At the GGA-PBEsol level, Pb1 Sb1 (#187) (on the lattice of PbBi) shows an avg. NN distance r_NN of 3.411 Å and a Sb-site bond length averaged over the 12 nearest neighbours of 3.491 Å. At the GGA-PBEsol level, As1 In2 N1 (#156) (-1.5% biaxial strain in the (10-10) plane, other dimensions held) shows an avg. NN distance r_NN of 2.269 Å, a shortest As–neighbor distance in the first coordination shell of 2.518 Å and a maximum first-shell bond length around arsenic of 2.613 Å. At the GGA-PBEsol level, Be1 S2 (#66) (+4.5% biaxial strain in the (001) plane, other dimensions held) shows an avg. NN distance r_NN of 2.126 Å, a shortest S–neighbor distance in the first coordination shell of 2.126 Å and a maximum first-shell bond length around sulfur of 2.157 Å. At the GGA-PBEsol level, CoNi3Si2 (P21/m) (+3.6% biaxial strain in the (001) plane, other dimensions held) shows an avg. NN distance r_NN of 2.321 Å, a shortest Si–neighbor distance in the first coordination shell of 2.284 Å and a maximum first-shell bond length around silicon of 2.881 Å. At the r2SCAN+rVV10 level, CdSn5S6 (Pm) (+1.5% biaxial strain in the (010) plane, other dimensions held) shows an avg. NN distance r_NN of 2.620 Å, a shortest S–neighbor distance in the first coordination shell of 2.563 Å and a maximum first-shell bond length around sulfur of 3.329 Å. At the GGA-PBE level, Ag5 Cu1 Sn2 (#25) (+4.5% shear strain between [010] and [100]) shows an avg. NN distance r_NN of 2.900 Å, a shortest Ag–neighbor distance in the first coordination shell of 2.871 Å and a maximum first-shell bond length around silver of 3.076 Å. According to GGA-PBEsol, lead aluminate (#9) (on the lattice of PbGa2O4) has an avg. NN distance r_NN of 1.847 Å and an Al-site bond length averaged over the 4 nearest neighbours of 1.779 Å. According to GGA-PBEsol, ordered Ga0.75Al0.25As (#121) (+3% uniaxial strain along [100], other dimensions held) has an avg. NN distance r_NN of 2.486 Å, a shortest As–neighbor distance in the first coordination shell of 2.484 Å and a maximum first-shell bond length around arsenic of 2.491 Å.